Computed values

According to DFT (r2SCAN), a neutral vacancy on the scandium sublattice in LaSc2BiO6 (space group Pmm2, no. 25) (30-atom cell) (remark: doubtful) has a theoretical widest band gap in the vicinity of the Fermi level of 1.596 eV.

At the DFT (PBEsol) level, tin incorporated on the arsenic sublattice in In2Al2P3As (space group Cm, no. 8) (1 in 4) (remark: doubtful: the moment doesn't fit the electron count, so bands are partly filled on this k-mesh) shows a theoretical widest band gap in the vicinity of the Fermi level of 0.299 eV and a theoretical energy gap between occupied and unoccupied states of 0.000 eV.

According to hybrid DFT (HSE06), ScZn2SbO6 (space group R3) has a theoretical widest band gap in the vicinity of the Fermi level of 4.519 eV and a theoretical energy gap between occupied and unoccupied states of 4.519 eV.

According to LDA+U, SiO2 (silica) (space group Ibam, no. 72) has a theoretical widest band gap in the vicinity of the Fermi level of 5.462 eV and a theoretical energy gap between occupied and unoccupied states of 5.462 eV. When SiO2 (quartz, P3121) is measured, the band gap is 9.0 eV (approximate).